Ag8S in Immm | AM05 (remark: doubtful: it includes the strain energy of another functional's geometry) | formation enthalpy: 0.20 eV atom⁻¹
Al2NP in P3m1 | SCAN | formation enthalpy: -0.86 eV atom⁻¹